CHf$_{2}$N$_{2}$Nb [Immm] was studied in DFT (PBEsol), where its DOS near E$_{F}$ (about ±0.2 eV) equals 0.310 states/eV per atom.